Within ωB97M(2)//PBE0-D3(BJ), the gas-phase reaction Rh(MeCp)(cod) → Rh(cod) + MeCp (cod: 1,5-cyclooctadiene) (remark: not checked against measurements; far from the other functionals) is found to have a bond dissociation enthalpy at 298 K of 431.7 kJ/mol. the gas-phase reaction SnH3(OMe) → SnH3 + OMe was studied in CCSD(T)//PBE0-D3(BJ) (remark: not checked against measurements), where its bond dissociation enthalpy at 298 K equals 325.9 kJ/mol. the gas-phase reaction Pt(MeCp)Me3 → Pt(MeCp)Me2 + Me was studied in CCSD(T)//PBE0-D3(BJ) (remark: not checked against measurements), where its bond dissociation enthalpy at 298 K equals 227.1 kJ/mol. Within r²SCAN-D4//PBE0-D3(BJ), the gas-phase reaction GaCl2(NSi2H6) → GaCl2 + NSi2H6 (NSi2H6: disilylamido) (remark: not checked against measurements) is found to have a bond dissociation enthalpy at 298 K of 354.0 kJ/mol.